Simulation summary

We ran r²SCAN on Co7Mg (Im-3m, no. 229) and found that its highest magnetic moment on any atom is 2.09 μB, its net magnetization is 1.62 T, its Fermi-level spin polarization magnitude is 51 % and its FM stabilisation energy against the most favourable competing order is 162 meV per magnetic atom.
When Co2Ga9Sr (P6/mmm, no. 191) is calculated with r²SCAN, the density is 6.75 g/cm³, the energy above the convex hull of competing phases is 4 meV per atom, the cohesive energy (E_coh) is 3.38 eV atom⁻¹ and the electronic density of states at the Fermi level N(E_F) is 0.13 per eV per atom.
When INTh (R-3m, no. 166) is calculated with r²SCAN+rVV10, the density is 7.85 g/cm³, the energy above the convex hull of competing phases is 99 meV per atom and the cohesive energy (E_coh) is 6.19 eV atom⁻¹.
We ran r²SCAN on AgGaHg2Te4 (P-4m2, no. 115) and found that its cell volume per atom is 33.6 Å3/atom.